Calculated properties

Compound & Case & Theory & Remark & E_rem, lowest value among the sites found, any ligands sourced from the surface [eV] \\
\hline
hydroxylated (0001) surface of α-Al2O3, carrying 15.3 bridging OH per nm², with 0.7 HF per nm² adsorbed & removal of one surface atom as H2O(g), in-plane supercell area: 1.37 nm2 & RPBE//r²SCAN+rVV10 & not checked against measurements; a rebuilt layer, which a real surface needn't reach; an upper bound & 0.24 \\
initially bare NiSi(010), in the setting Pnma, whose b is the shortest axis, after adsorbing 14.2 H per nm² & removal of one surface atom as SiH4(g), 1.13 nm² cell & r²SCAN+rVV10 & not checked against measurements; a rebuilt layer, which a real surface needn't reach; an upper bound; the starting surface has a lower form & 3.02 \\